{"formula": "amorphous Ga-Zn oxide (Ga:Zn = 1:5)", "case": "O atom (bonded to 3 Zn; 3.37 Å from the defect) at interstitial H (charge +1; as a hydroxyl; nearest metals Zn at 2.3 Å, Zn at 2.3 Å, Zn at 2.5 Å, Zn at 2.6 Å and Zn at 2.6 Å)", "xc": "LAK on r2SCAN geometries", "remark": "such values missed their lab check; a learned potential made the glass", "quadrupole coupling C_Q of ¹⁷O [MHz]": 4.02}
{"formula": "amorphous In-Ga-Zn oxide (In:Ga:Zn = 2:3:1)", "case": "O atom (bonded to 1 In and 2 Ga; 2.77 Å from the defect) at interstitial H (charge +1; as a hydroxyl; nearest metals Ga at 2.4 Å, In at 2.5 Å, Ga at 2.5 Å, Ga at 2.8 Å and Ga at 3.0 Å)", "xc": "HSE06 on r2SCAN geometries", "remark": "such values missed their lab check; a learned potential made the glass; includes a lasting rearrangement of the glass", "quadrupole coupling C_Q of ¹⁷O [MHz]": 5.77}